WTaS₄ (P6̄m2, hexagonal) | GGA-PBE (remark: doubtful: it includes the strain energy of another functional's geometry) | formation energy -1.00 eV/atom
Cu2SeTe (P-6m2) | LDA | formation energy 0.06 eV/atom